Measurements on BaB2O4 (β, R3) find a bulk modulus of 60.6 GPa. We ran r²SCAN+rVV10 on BaB2O4 (barium metaborate) (space group C2/c) and found that its K0 is 67 GPa.

We ran r²SCAN on In2Al2C (space group P-3m1) and found that its net spin moment is 0.00 μB per atom.

We ran r²SCAN+D4 on CuGaAlO3(OH) (space group Pmn21) and found that its volume is 9.3 Å3/atom.

We ran HSE06+D3 on a neutral sulfur vacancy defect in TlBi4In6AlS18 (space group Pm) (S-rich conditions) and found that its defect formation energy is 0.89 eV.

When Ca4ScGaAl2O10 (space group P21/c) is calculated with GGA-PBEsol, the net spin moment is 0.00 μB per atom.

We ran r²SCAN on Na3SbO3 (space group I-43m) and found that its density is 3.74 g/cm^3, its ΔE vs. competing phases is -51 meV/atom and its cohesive energy (E_coh) is 3.74 eV per atom.

We ran r²SCAN on Sc2Al2Si2C5 (space group R-3m) and found that its density is 3.47 g/cm^3, its ΔE vs. competing phases is 94 meV/atom and its cohesive energy (E_coh) is 6.09 eV per atom.

We ran r²SCAN+rVV10 on Rb2Te3 (space group Immm) and found that its weighted surface energy γ̄ (Wulff shape) is 0.28 J m-2, its fraction of the Wulff shape covered by the predominant {hkl} family is 38 %, its flatness of the Wulff construction is 1.07, its elongation of the equilibrium morphology is 1.16, its particle sphericity from the Wulff construction is 0.93 and its formation energy ΔEf for a 5 nm crystallite is -0.781 eV per atom.